At the r²SCAN+rVV10 level, As1 Br1 Cd1 Hg1 (Pmma, No. 51) shows an electron band mass of 0.19 mₑ. According to r²SCAN, La2 S5 Sn1 (Pbam, No. 55) has an electron band mass of 0.21 mₑ. According to GGA-PBEsol, Au1 Li2 Pt1 (I4/mmm, No. 139) has a density of 12.20 g/cm3 and a Fermi-level density of states of 0.27 per eV per atom. According to r²SCAN, RhPdH2 (R-3m) has a formation energy per atom of 0.00 eV/atom. According to PBEsol, harmonic, Tm4IrHg3 (P4/mmm) (element: Ir) has a lowest Γ-point optical phonon frequency (PBEsol, negative if imaginary) of 17 1/cm, a highest zone-centre vibrational frequency in PBEsol neglecting LO–TO splitting of 134 1/cm, a lowest cell-doubling zone-boundary phonon frequency from PBEsol (imaginary frequencies given as negative) of 20 1/cm, a most negative phonon frequency (PBEsol, 0 if no imaginary modes) of 0 1/cm, a highest phonon frequency calculated with PBEsol of 141 1/cm and a PBEsol mean phonon frequency ⟨ω⟩ of 76 1/cm. According to r²SCAN, Ga2 N4 Ti1 Zn1 (P2₁, No. 4) has a total magnetic moment per atom of 0.00 μ_B/atom. According to r²SCAN, Ba3 Ir2 Sr1 (P3̄m1, No. 164) has a formation energy per atom of -0.12 eV/atom. According to r²SCAN+rVV10, Cd1 Ge1 Li2 Te4 (I4̄, No. 82) has a formation energy per atom of -0.58 eV/atom. According to PBE with spin-orbit coupling, Bi2 Cs1 Rb1 Sn2 (P6̄m2, No. 187) has an inversion energy at the PBE level (positive for normal, negative for inverted ordering) of -0.80 eV. At the GGA-PBE level, B2 S1 Zr2 (P6₃/mmc, No. 194) shows a calculated bandgap of 0.00 eV. According to r²SCAN+rVV10, monoclinic sodium hexachlorozirconate has a wavenumber of the softest optical phonon of 35 1/cm, a frequency of the highest optical mode at the Γ point (LO–TO splitting included) of 355 1/cm, a total bandwidth of hyperbolic dispersion of 97 1/cm and a frequency of the softest polar mode of 55 1/cm. At the r²SCAN level, delafossite-type copper tantalum nitride shows a density of 9.15 g/cm3, an energy relative to the most stable decomposition products of 149 meV/atom and an energy of cohesion of 6.06 eV/atom.